Calculated properties

ZrC [Fm-3m], Mg diffusing by the vacancy mechanism, occupying the Zr lattice site, associated with a missing Zr atom
functional: RPBE on r2SCAN geometries
remark: not checked against measurements; a lower path may be missing; activation energies built on it missed their lab check
migration energy for three-dimensional diffusion: 5.61 eV
peak energy of the highest impurity–vacancy exchange step, measured from the most strongly bound impurity–vacancy pair: 3.47 eV

amorphous In-Ga oxide (In:Ga = 1:2), O atom (bonded to 1 In and 2 Ga; 3.18 Å from the defect) at interstitial H (charge -1; as H on metal; nearest metals In at 1.8 Å, Ga at 1.9 Å, Ga at 2.6 Å, In at 2.7 Å and Ga at 3.2 Å)
functional: r²SCAN
remark: such values missed their lab check; a learned potential made the glass; usually not the lowest form at this charge
¹⁷O quadrupolar coupling constant C_Q: 4.78 MHz
EFG tensor asymmetry: 0.40

Si-substituted InAlP2 (P-4m2, 3.12% of Al atoms replaced, dopant density 3.4×10²⁰ cm⁻³), ordered alloy, periodic dopants in charge state q = 0, undoped lattice parameters from r2SCAN, w/o SOC
functional: LAK on r2SCAN geometries
remark: not checked against measurements; the sampled k-points may miss some valleys
height of the Fermi level above the conduction band bottom: 0.147 eV

amorphous GaZnO_x (Ga/Zn = 1/2), O atom (neighbours Ga at 1.85 Å (which has 3 O), Ga at 1.90 Å (4 O), Ga at 1.90 Å (4 O); 1.91 Å from the defect) at an O vacancy holding one H (charge +1; as H on metal; the missing O was bonded to 3 Ga; nearest metals Ga at 1.8 Å, Ga at 1.9 Å, Ga at 2.5 Å, Zn at 3.4 Å and Zn at 3.6 Å)
functional: LAK ΔSCF on r2SCAN geometries
remark: not checked against measurements; a learned potential made the glass; includes a lasting rearrangement of the glass; without the cell's charged background, about 0.2 eV higher per unit of positive charge
ΔEB(O 1s) with respect to the pristine-film O average: 0.94 eV

Ho-doped monoclinic HfO2 (P21/c) with Ho on 6.25% of cation sites and charge-compensating vacancies on 1.56% of O sites, cell and ions relaxed to zero stress, single Hf30Ho2O63 SQS cell
functional: HSE06 on r2SCAN+rVV10 geometries
remark: not checked against measurements; 4f levels left out
top of the occupied states relative to that of the polar Pca2_1 phase, anion-aligned: 0.05 eV
conduction band edge relative to that of the polar Pca21 phase, with levels aligned at the anions: 0.48 eV

the reaction SiH2I2* → SiH2I* + I* on Si-terminated IrSi(011) (axes b < a < c) precovered with 5.1 F per nm², 1.57 nm² cell
functional: harmonic transition-state theory on rev-vdW-DF2
remark: this method missed its lab check on clean surfaces' barriers; a bond is so stretched that an adsorbate may be little more than its pieces; an adsorbed state may be short-lived
log10 of the reverse rate coefficient in s⁻¹ per surface site at 300 °C, for unit coverages of the reacting species: -8.9

alpha-Al2O3, Os incorporated on the Al sublattice (Os_Al), lowest-energy configuration for each charge state
functional: HSE06
remark: not checked against measurements
donor level (+1/0) above Ev: 3.51 eV
d(ET − EV)/dp, +1/0 level: 2 meV/GPa
pressure coefficient of EC − ε(+1/0): 50 meV/GPa

clean (110) surface of GaAs, C atom (in C6H14N; bonded to 3 H and C; one of 4 alike) of the adsorbed product of the step SiH3(NiPr2) → SiH3* + NiPr2*, adsorption density 0.74 nm⁻²
functional: r2SCAN ΔSCF on r2SCAN+rVV10 geometries
remark: not checked against measurements; the product may have lower forms
C 1s core-level shift (CLS) from the line of C with bonds to 3 H and to C in gas-phase SiH3(NiPr2): -1.32 eV
initial-state contribution to the C 1s core-level shift relative to C bonded to 3 H and C in gas-phase SiH3(NiPr2): 0.14 eV
C 1s final-state shift vs. C with 3 H and one C as nearest neighbors in SiH3(NiPr2) vapor: -1.46 eV

HfSiO4 [I41/amd], Si vacancy (V_Si), charge +2, spin 2, about Cs symmetry, nucleus: O with 1 O at 1.32 Å and 1 Hf at 2.27 Å, 6.44 Å from the atom with the most spin
functional: r2SCAN on HSE06 geometries
remark: a lower, rearranged state exists; the state is in doubt
integrated spin magnetization in the atom's Voronoi volume: 0.541 electrons

InP [F-43m], Mn_In at the ISF on the (111) plane, q = -1, with respect to the same defect in the bulk on the polar fault's low-energy side
functional: PBEsol on rescaled r2SCAN geometries (VASP)
remark: not checked against measurements; uncertain by about 0.005 eV from the potential step across the fault
segregation energy in a hexagonally stacked layer 0.4 Å from the fault centre towards the cation face: 0.031 eV
relative defect energy ΔE at a hexagonal (h) site 3.0 Å from the fault mid-plane towards the anion-polar face: 0.008 eV

conversion of adsorbed Ir(chd) into adsorbed Ir(cyclo[CH2CHCHCHCHCH]) plus adsorbed H on iridium (100), chd: 1,3-cyclohexadiene
functional: harmonic transition-state theory on RPBE//rev-vdW-DF2
log₁₀ of the forward rate constant kf (s⁻¹) at 200 °C: 1.8
log₁₀ of the forward rate constant kf (s⁻¹) at 300 °C: 3.5
log₁₀ of the forward rate constant kf (s⁻¹) at 400 °C: 4.7
log10 of the reverse rate coefficient in s⁻¹ per surface site at 300 °C, for unit coverages of the reacting species: 0.5

GeSe2 (amorphous), reaction Ge-Se + H2S → Ge-SH + H-Se of one molecule with one Ge-Se bond, one site chosen for a low-lying TS, d(Ge–Se) = 2.4 Å, ∠Ge–Se–Ge = 81°, 4 Se on the attacked Ge, 2 Ge on the leaving Se
functional: r2SCAN+rVV10
remark: barely checked against measurements; a learned potential made the glass; probably about 0.2 eV too low, to judge by coupled cluster on molecules
transition state energy ETS (referenced to the free gas and pristine glass): 0.62 eV
activation barrier ΔE‡ referenced to the molecule's most stable precursor state at the bond: 1.05 eV

a-Ga2O3, O atom (bonded to 3 Ga; 2.65 Å from the defect) at an O vacancy holding one H (charge +1; as H on metal; the missing O was bonded to 3 Ga; nearest metals Ga at 1.9 Å, Ga at 2.2 Å, Ga at 2.6 Å, Ga at 2.7 Å and Ga at 2.9 Å)
functional: HSE06 on r2SCAN geometries
remark: such values missed their lab check; a learned potential made the glass
¹⁷O quadrupolar coupling constant C_Q: 5.32 MHz

InGaZnO4 in a low-density amorphous state at 4.75 g/cm³, O atom (neighbours Ga at 1.85 Å (which has 4 O), Ga at 1.88 Å (4 O), In at 2.20 Å (6 O)), defect-free, melt-quenched sample 6, broadened by 1 eV, energy scale aligned to the experimental peak of ZnO
functional: r2SCAN with half a core hole
remark: such values missed their lab check; a learned potential made the glass
rising-edge energy at 0.25 Mb in the O K-edge absorption spectrum: 532.40 eV
normalized first moment of the O K-edge XAS spectrum over 528–548 eV: 538.90 eV
O K-edge XANES peak energy (peak 1 of 2): 536.0 eV
O K-edge absorption peak energy (2nd of 2 peaks): 539.5 eV

one additional Cl atom incorporated in an amorphous Ti42C17N41 matrix, energetically most favourable site in one cell, with titanium neighbours 2.36, 2.37 and 2.44 Å away, ZPVE omitted
functional: PBEsol on rescaled r2SCAN geometries
remark: not checked against measurements; a site's energy may be too low, if the glass itself settled; a most stable site has a host atom moved to another place, and a lower one may have been missed; a learned potential made the glass
solution energy per atom at the energetically most favourable site, relative to Cl2(g): -2.06 eV

wurtzite GaN [P63mc], interstitial Rh, charge 0, spin 1/2, about C1 symmetry, nucleus: Ga with 4 N at 1.89 to 2.12 Å and 1 Rh at 2.30 Å, 2.3 Å from the atom with the most spin
functional: DD-PBE0 on HSE06 geometries
CQ(⁶⁹Ga): 41.6 MHz
integrated spin magnetization in the atom's Voronoi volume: 0.001 electrons

amorphous InZnO_x (In/Zn = 5/1), O atom (bonded to 4 In; 3.26 Å from the defect) at interstitial H (charge -1; as a hydroxyl; nearest metals In at 2.6 Å, In at 2.8 Å, In at 2.8 Å, In at 2.8 Å and In at 2.8 Å)
functional: r²SCAN
remark: such values missed their lab check; a learned potential made the glass; it may ionize in a larger cell; metals trap two of the electrons, and in HSE06 such forms are almost never as stable as charge +1; includes a lasting rearrangement of the glass
¹⁷O quadrupolar coupling constant C_Q: 2.45 MHz
EFG tensor asymmetry: 0.87

monoclinic ZrO2 [P21/c], Al on Zr's site next to Sc on Zr's site, charge -1, spin 1/2, about C1 symmetry, nucleus: Sc with 7 O at 2.06 to 2.37 Å, part of the defect, 2.37 Å from the atom with the most spin
functional: DD-PBE0 on HSE06 geometries
remark: transition-metal guests' couplings missed their lab check; this charge is never the stable one
Fermi contact hyperfine coupling of ⁴⁵Sc: -9.00 MHz
⁴⁵Sc dipolar hyperfine coupling constant T (A∥ = a_iso + 2T): 0.33 MHz

α-cristobalite SiO2(101) with 4.9 single silanols per nm², band of the O-C stretch of CH3 bonded to O (the 3rd highest in wavenumber of 3 such; one mode per cell) at the reacting site before the step O-Hf(OMe)3* → O-HfH(OMe)2* + H2C=O (earlier: Hf(OMe)4 monomer binds at O-H and loses OMe as MeOH), 1.6 nm² cell
functional: PBEsol
remark: such values missed their lab check in r2SCAN+rVV10
harmonic frequency ω: 1067 cm-1

rutile GeO2 [P42/mnm], Zn on Ge's site, charge -1, spin 1/2, about D2h symmetry, nucleus: Zn with 6 O at 1.95 to 2.02 Å, part of the defect and with the most spin
functional: r2SCAN on HSE06 geometries
remark: the isotropic part lacks core polarization
isotropic part of the zinc-67 hyperfine coupling: -47.9 MHz
axial component (A∥ − A_iso)/2 of the ⁶⁷Zn hyperfine tensor: -23.4 MHz

amorphous Ga-Zn oxide (Ga:Zn = 5:1), Ga atom (bonded to 5 O; to 4 O without the defect; 3.23 Å from the defect) at interstitial H (charge -1; as a hydroxyl; nearest metals Ga at 2.4 Å, Ga at 2.6 Å, Ga at 2.7 Å, Zn at 3.0 Å and Ga at 3.2 Å)
functional: LAK on r2SCAN geometries
remark: such values missed their lab check; a learned potential made the glass; metals trap two of the electrons
⁷¹Ga NMR quadrupolar coupling parameter C_Q: -17.4 MHz

ZrO2:(Sc,V) in the polar Pca2₁ phase, on 3.12% and 3.12% of cation sites respectively, zero pressure, single Zr30ScVO64 SQS realization, uniform (no nucleation or domain walls) switching through the tetragonal phase
functional: r2SCAN+rVV10
mean anion displacement between the two polarization states, relative to the cations: 0.529 Å
average effective charge carried by an anion during switching: -1.95 e

gas-phase reaction RhClF2 + HF → RhF3 + HCl
functional: PW6B95-D3(BJ)//ωB97X-D3(BJ)
remark: the same calculation in ωB97M-V missed its lab check on transition metals' reaction enthalpies
enthalpy change from reactants to products at 298 K: 88.4 kJ mol⁻¹

β-Si3N4, complex formed by a N vacancy and C incorporated on the Si sublattice (V_N–C_Si), at the N site with 3 Si neighbors (average distance 1.73 Å), spin moment 1 μB in the +2 charge state and 0 μB in the +1 charge state
functional: HISS
remark: one charge is never the lowest (negative U); this method missed its lab check
double donor level (+2/+1) above Ev: 0.94 eV
double donor level (+2/+1) below Ec: 5.69 eV

AbA CaC AbA configuration of a WSe2/MoSe2/WSe2 heterostack (bottom → top), site letters run upward, cations lowercase and anions uppercase, layers constrained to equal in-plane lattice constants
functional: rev-vdW-DF2
remark: not checked against measurements; sensitive to the choice of valence shells
interlayer adhesion energy per interface: 22.46 meV/Å^2

4H-SiC, complex formed by Sc incorporated on the Si sublattice and Mg incorporated on the Si sublattice (Sc_Si–Mg_Si), 4H polytype, charge -1, spin 1, on the hexagonal site of Si and the quasi-cubic site of Si, about C1 symmetry, nucleus: Si with 4 C at 1.81 to 1.89 Å, 1.81 Å from the atom with the most spin
functional: HSE06
remark: the ground state is unsure
integrated spin magnetization in the atom's Voronoi volume: 0.005 electrons
Ns↑ − Ns↓ in the atom's PAW sphere: -0.003 electrons
p contribution to the site's PAW-sphere spin magnetisation: -0.008 electrons
integrated d spin density inside the atomic PAW sphere: 0.011 electrons

amorphous multicomponent oxide with In, Ga and Zn cations in a mole ratio of 1:4:1, O atom (of a hydroxyl; neighbours Ga at 2.03 Å (which has 5 O), In at 2.22 Å (6 O), In at 2.23 Å (5 O); H at 0.963 Å; 0.96 Å from the defect) at interstitial H (charge +1; as a hydroxyl; nearest metals Zn at 2.4 Å, Ga at 2.5 Å, Ga at 2.5 Å, In at 2.7 Å and In at 2.8 Å)
functional: r2SCAN with half a core hole
remark: such values missed their lab check; a learned potential made the glass
E_onset(with defect) − E_onset(without defect) for the same atom's O K-edge absorption: 2.56 eV
shift in the center of gravity of the O K-edge absorption relative to the same atom without the defect: 1.49 eV

gaseous CHBr2, name: dibromomethyl radical
functional: G0W0@ωB97X-D3(BJ)//ωB97X-D3(BJ)
remark: not checked against measurements
binding energy of the occupied level numbered 1 from the HOMO, degenerate sets counted once: 8.5 eV
binding energy of the occupied level numbered 2 from the HOMO, degenerate sets counted once: 10.9 eV
binding energy of the occupied level numbered 3 from the HOMO, degenerate sets counted once: 11.4 eV
binding energy of the occupied level numbered 4 from the HOMO, degenerate sets counted once: 12.4 eV
binding energy of the occupied level numbered 5 from the HOMO, degenerate sets counted once: 13.5 eV
binding energy of the occupied level numbered 6 from the HOMO, degenerate sets counted once: 14.5 eV

ZrSiO4 [I41/amd], Pd incorporated on the Si sublattice (Pd_Si)
functional: HSE06
nearest-neighbor Pd-O distance (charge state +1): 1.81 Å
off-center displacement of Pd (charge state +1): 0.04 Å
nearest-neighbor Pd-O distance (charge state 0): 1.83 Å
off-center displacement of Pd (charge state 0): 0.17 Å
nearest-neighbor Pd-O distance (charge state -1): 1.87 Å
off-center displacement of Pd (charge state -1): 0.47 Å

sinoite (Si2N2O), diffusion of interstitial Zn, path: the lowest for long-range travel along one line, charge +2
functional: HSE06
remark: not checked against measurements
diffusion barrier: 0.58 eV
migration volume (positive if pressure raises the barrier): 11.4 Å3
biaxial strain sensitivity of the activation energy for migration, (001) plane, tension positive: -162 meV/%
strain derivative of the migration barrier for uniaxial stress along [100] (tensile strain positive): 24 meV/%

the reaction Pt(acac)2(g) + 6 NH3(g) → Pt(s) + 6 HCN(g) + 4 CO(g) + 13 H2(g), acac: acetylacetonate
functional: ωB97M-V with measured sublimation enthalpies
remark: this method missed its lab check
enthalpy change of the reaction at 298 K: 13.59 eV

GaP, complex formed by a Ga vacancy and Si incorporated on the Ga sublattice (V_Ga–Si_Ga), lowest-energy configuration for each charge state
functional: DD-r2SCAN
remark: the spin is unsure; not checked against measurements
lowest eigenvalue of the elastic dipole tensor in charge state 0 (positive for lattice expansion): -9.5 eV
intermediate eigenvalue of the elastic dipole tensor in charge state 0 (positive for lattice expansion): -8.9 eV
largest principal value of the elastic dipole tensor in charge state 0 (positive for lattice expansion): -2.3 eV